First-principles data

In<sub>4</sub>AsP<sub>3</sub> (space group P-43m) was studied in r²SCAN and r²SCAN+rVV10, where its high-frequency dielectric constant equals 10.3, its vibrational part of the static dielectric constant equals 2.90, its refractive index (RI) equals 3.20, its linear birefringence equals 0.000, its reflectivity below the band gap equals 0.275 and its electronic polarisability equals 37.7 Å³ per formula unit.
Within r²SCAN, Yb<sub>4</sub>OCl<sub>6</sub> (space group P6<sub>3</sub>mc) is found to have an Yb phonon band center of 80 cm⁻¹, an O phonon band center of 395 cm⁻¹ and a Cl phonon band center of 162 cm⁻¹.
Free carriers (electrons) in BaSi<sub>6</sub>N<sub>8</sub> (space group Imm2) was studied in r²SCAN with spin–orbit coupling, where its S (900 K, doping 1e+18 cm⁻³) equals -704 μV/K, its S (900 K, doping 1e+19 cm⁻³) equals -506 μV/K, its S (900 K, doping 1e+20 cm⁻³) equals -309 μV/K and its S (900 K, doping 1e+21 cm⁻³) equals -122 μV/K.
Within r²SCAN, AlGeP (space group P3m1) (remark: signs depend on the cell's orientation) is found to have a 33 component of the linear electro-optic tensor r of 0.88 pm/V, a 13 component of the linear electro-optic tensor r of -0.37 pm/V, a 51 component of the linear electro-optic tensor r of -0.27 pm/V and a 22 component of the linear electro-optic tensor r of 0.04 pm/V.